First-principles data

Crystal; Space group; Functional; Remark; top zone-centre optical mode [cm⁻¹]
Ba2LaBiO6; R-3; r2SCAN meta-GGA; without LO-TO splitting; 648
RbIrSe2; R-3m; GAM; without LO-TO splitting; 192
AgZnGe; F-43m; AM05; without LO-TO splitting; 172
VZr2CN2; Imm2; PET-OMAD-S (machine-learned potential); without LO-TO splitting; 650